Simulation summary

r2SCAN gives Mg4GaNbO8 (magnesium gallium niobium oxide) [F-43m, #216] a density of 4.326 g/cm^3, a ⟨dNN⟩ of 1.918 Å, a lattice parameter a of 8.413 Å and an average Ga-site bond length (4 nearest neighbors) of 1.875 Å.
PBEsol predicts that Ca3AlO (calcium aluminum oxide) [Pm-3m, #221] (+1% strain along [110], no Poisson relaxation) has a lowest zone-center optical phonon frequency (negative if imaginary) of 145.9 cm⁻¹.
v2-sregTM predicts that intermetallic YHfPt4Al2 [P-6m2, #187] has an electronic density of states near the Fermi level (within about 0.2 eV) of 0.541 states/eV per atom.
r2SCAN predicts that KGeSb [P63mc, #186] has a formation energy from the elements of -0.34 eV atom⁻¹.